Simulation summary

PBEsol on rescaled r2SCAN geometries predicts that I at a vacancy trap site in Ir (space group Fm3̄m) (I next to 12 Ir) (remark: not checked against measurements; the small cell strains the interstitial, raising its energy) has a binding energy of interstitial I to the vacancy (positive if they attract, without zero-point energy) of 10.29 eV and a binding energy of interstitial I to the vacancy (positive if they attract, with zero-point energy from r2SCAN) of 10.32 eV.
PBEsol on rescaled r2SCAN geometries predicts that I bound to the Cu vacancy in CuAl₂ (space group I4/mcm) (I next to 3 Cu and 10 Al, one Al atom moved from its own site to a site of Cu) (remark: not checked against measurements; the small cell strains the interstitial, raising its energy) has a binding energy of interstitial I to the vacancy (positive if they attract, without zero-point energy) of 2.25 eV and a binding energy of interstitial I to the vacancy (positive if they attract, with zero-point energy from r2SCAN) of 2.25 eV.
r2SCAN+rVV10 on rescaled r2SCAN geometries gives I trapped at a vacancy of Sc in Al3Sc (space group Pm-3m) (I next to 3 Sc and 9 Al, one Al atom moved from its own site to a site of Sc) (remark: not checked against measurements; the small cell strains the interstitial, raising its energy) a binding energy of interstitial I to the vacancy (positive if they attract, without zero-point energy) of 2.54 eV and a binding energy of interstitial I to the vacancy (positive if they attract, with zero-point energy from r2SCAN) of 2.54 eV.
PBEsol on rescaled r2SCAN geometries gives I trapped at a vacancy of N in TiN (space group Fm-3m) (I next to 6 Ti and 12 N) (remark: not checked against measurements; the small cell strains the interstitial, raising its energy; the small cell strains the trapped impurity, raising its energy) a binding energy of interstitial I to the vacancy (positive if they attract, without zero-point energy) of 6.25 eV and a binding energy of interstitial I to the vacancy (positive if they attract, with zero-point energy from r2SCAN) of 6.25 eV.